monoclinic V2GaInO8 in C2/m
functional: r2SCAN
mean separation ⟨d⟩ between indium and its 6 closest neighbors: 2.173 Å
mean separation ⟨d⟩ between gallium and its 6 closest neighbors: 1.985 Å

triclinic InAlY2I8 in P-1
functional: r2SCAN+rVV10
mean separation ⟨d⟩ between indium and its 6 closest neighbors: 3.360 Å

monoclinic InAl3PAs3 in Cm
functional: r2SCAN
mean separation ⟨d⟩ between indium and its 6 closest neighbors: 2.774 Å
mean separation ⟨d⟩ between aluminum and its 6 closest neighbors: 2.629 Å

monoclinic In2O3 in C2/m
functional: r2SCAN
mean separation ⟨d⟩ between indium and its 6 closest neighbors: 2.221 Å

monoclinic InBiSe3 in P2_1/m
functional: HSE06
mean separation ⟨d⟩ between indium and its 6 closest neighbors: 2.784 Å

monoclinic NbInO4 in P2/c
functional: r2SCAN
mean separation ⟨d⟩ between indium and its 6 closest neighbors: 2.175 Å

monoclinic Ga2InAg3O6 in C2/m
functional: HSE06
mean separation ⟨d⟩ between indium and its 6 closest neighbors: 2.161 Å
mean separation ⟨d⟩ between gallium and its 6 closest neighbors: 2.009 Å

InNbS4 in P2/c
functional: HSE06
mean separation ⟨d⟩ between indium and its 6 closest neighbors: 2.636 Å